Calculated properties

Pd₂In in Fd-3m, in the Ni₂In lattice by DFT-LDA → density of states within about 0.2 eV of the Fermi level 0.582 states/eV per atom